Simulation summary

r²SCAN run on Y3Ga3Ge2 (Cmcm) finished: atomic volume = 21.5 Å³ per atom
r²SCAN+U run on Pb2NiNpO8 (Cmmm) finished: atomic volume = 13.4 Å³ per atom